Simulation summary

The (0001) surface of hcp Ba (P63/mmc) (14.2 Å film) was studied in DFT-LDA, where its theoretical band gap E_g equals 0.00 eV. Experimentally, bulk Ba (phase not stated) has a band gap of 0 eV (metallic, no gap).

Within r²SCAN+SOC, ScTi2Ga4 (#139) is found to have a theoretical band gap E_g of 0.00 eV.

Ti5Co(10-10) surface (#194) (9.4 Å slab) was studied in HSE, where its theoretical band gap E_g equals 0.00 eV.

Fr4RbBr5(1 0 0) surface (#71) (10.2 Å slab) was studied in HSE, where its theoretical band gap E_g equals 4.58 eV.

Within HSE, PbSe (P63/mmc) is found to have a theoretical band gap E_g of 0.48 eV. Measurements on PbSe (phase not stated) find a band gap of 0.27 eV (300 K, direct, at L point).

LaPtGe3 (#10) was studied in GGA-PBEsol, where its theoretical band gap E_g equals 0.00 eV.

Mg2SeTe (#156) was studied in HSE, where its theoretical band gap E_g equals 2.63 eV.

Within HSE, the (1 1 0) surface plane of YB6 (yttrium hexaboride) (#221) (8.6 Å slab) is found to have a theoretical band gap E_g of 0.00 eV.

The (110) surface of Pd2GeSi (P4mm) (19.3 Å film) was studied in OFR2, where its theoretical band gap E_g equals 0.00 eV.

BaAg2GeS4(0 1 0) surface (#23) (10.3 Å slab) was studied in HSE, where its theoretical band gap E_g equals 2.25 eV. Experiment gives bulk BaAg2GeS4 (tetragonal, I-42m) a band gap of 2.02 eV.

Within GGA-PBEsol, a (001) film of Rh4Pd (about 14 Å thick ({110} on the underlying cubic axes), with Pt for the outermost Rh) is found to have a theoretical band gap E_g of 0.00 eV.

Within HSE12, the (0 1 0) surface plane of rhodium(III) oxide(II) (10.3 Å slab) is found to have a theoretical band gap E_g of 1.21 eV. In the lab, bulk Rh2O3 (corundum, R-3c) shows an optical gap of 1.22 eV (298 K, indirect, reflectance).

InGa5Se2S4 (Cm) was studied in LAK, where its theoretical band gap E_g equals 2.06 eV.

CuHfP2 (#129) was studied in HSEsol, where its theoretical band gap E_g equals 0.00 eV.

Within HSE, NaCdAs (#62) is found to have a theoretical band gap E_g of 0.25 eV.

Within HSE03, ScRh2Si2 (#139) is found to have a theoretical band gap E_g of 0.00 eV.